compound, theory, remark, φ_Bn [eV], φ_Bp [eV]
ZrRh3/InGaP2(001) interface, r²SCAN with HSE06 band edges, this method failed its lab check, 0.75, 0.99
LaNbO4(22-1) covered by Co2MnSi(111), r²SCAN+rVV10 with HSE06 band edges, this method failed a lab check: a barrier's change between two metals on one substrate, 1.24, 4.02
Ti3AlC2 on AlGaN2(0001), r²SCAN with HSE06 band edges, this method failed its lab check, 1.88, 2.30
MgB2 on GaN(0001), r²SCAN with HSE06 band edges, this method failed its lab check, 1.61, 1.54